When Ba2Ag5Al4Ge (Amm2, no. 38) is calculated with r²SCAN, the reflectance (450 nm) is 58 %, the reflectance (550 nm) is 53 %, the reflectance (633 nm) is 56 % and the reflectance (650 nm) is 57 %.
We ran r²SCAN on FrRa2Zn2F9 (R3m) and found that its electron mass (in the ab plane) is 0.42 m_e and its electron mass (along c) is 0.44 m_e.
We ran r2SCAN+rVV10 on C10H24AlN3 (P-1, no. 2) and found that its distance to the next valence band is 0.06 eV.
When LaYGaSn (Amm2, no. 38) is calculated with r²SCAN, the states at the Fermi level is 0.41 per eV per atom.
We ran r2SCAN+SOC on C10H4Ba2O9 (C2/c, no. 15) and found that its r2SCAN gap with the coupling is 2.98 eV.
We ran r2SCAN+rVV10 on C10H24ClGaN2O2 (P-1, no. 2) and found that its electrons per atom (filled shells, Cl 3p) is 5.5 and its band centre from the valence band top (filled shells, Cl 3p) is -2.07 eV.
We ran r²SCAN on La3NiPd2Sn3 (P-62m) and found that its mean Bader basin volume (La) is 22.1 Å³, its mean Bader basin volume (Ni) is 16.6 Å³, its mean Bader basin volume (Pd) is 24.7 Å³ and its mean Bader basin volume (Sn) is 26.1 Å³.
When YScNiZn (F-43m) is calculated with r²SCAN, the absorption of a small sphere in water (400 to 700 nm) is 22 μm²/μm³ and the absorption of a small sphere in water (700 to 1350 nm) is 11 μm²/μm³.
We ran r²SCAN on Ca3PtCu (Pmmn, no. 59) and found that its permittivity at 633 nm (ε1) is -8.0 and its permittivity at 633 nm (ε2) is 9.2.
When MgMnI4 (R-3m, no. 166) is calculated with r2SCAN+U+rVV10, the sizes of spin moments (with spin-orbit coupling, Mn) is 4.63 μB and the net spin moment (with spin-orbit coupling) is 5.00 μB per formula unit.
When TlBiP2S7 (P21/c) is calculated with r²SCAN, the hole mass (at 12° from the normal to the ab plane) is 0.79 m_e, the hole mass (along b) is 1.4 m_e and the hole mass (at 12° from a) is 3.2 m_e.
We ran r²SCAN on Ca2Au2ZnIn3 (Cm) and found that its states at Fermi level with spin-orbit coupling is 0.36 per eV per atom.